Calculated properties

| Compound | Space group | System | Method | Remark | γ_surf [J m-2] |
|---|---|---|---|---|---|
| PtGe2 | Pnnm, no. 58 | (010)-oriented surface, 9.3 Å film | LDA | doubtful: it includes the strain energy of another functional's geometry | 1.42 |
| PdNi3GeSi | P21/m, no. 11 | (010)-oriented surface, 5.6 Å film | MACE-MPA-0 (machine-learned potential) | - | 1.74 |
| FeB-type TiSi | - | (010)-oriented surface, 7.2 Å film | r2SCAN | - | 2.01 |
| Ga3As2Sb | P3m1, no. 156 | (11-20)-oriented surface, 6.2 Å film | SevenNet-0 (machine-learned potential) | - | 0.44 |
| InI | Cmcm, no. 63 | (010)-oriented surface, 6.2 Å film | PBEsol | - | 0.14 |
| NaNCO | R3m, no. 160 | (11-20)-oriented surface, 8.6 Å film | r²SCAN+rVV10 | doubtful: it includes the strain energy of another functional's geometry | 0.34 |
| ordered PtGe0.5Si0.5 | Pmc21, no. 26 | (010)-oriented surface, 12.2 Å film | PBEsol | doubtful: it includes the strain energy of another functional's geometry | 2.03 |
| CsCl-type RuSi | - | (110)-oriented surface, 10.3 Å film | PBE | doubtful: it includes the strain energy of another functional's geometry | 1.56 |
| ε-CoSi | - | (001)-oriented surface, 8.9 Å film | PBEsol | doubtful: it includes the strain energy of another functional's geometry | 2.40 |
| NbWC2 | P4/mmm, no. 123 | (110)-oriented surface, 8.8 Å film | PBEsol | - | 1.53 |
| TiNbAlC | P-6m2, no. 187 | (11-20)-oriented surface, 4.6 Å film | PBE | - | 2.50 |
| TiNbO4 | Cmmm, no. 65 | (100)-oriented surface, 6.6 Å film | r2SCAN | doubtful: it includes the strain energy of another functional's geometry | 0.62 |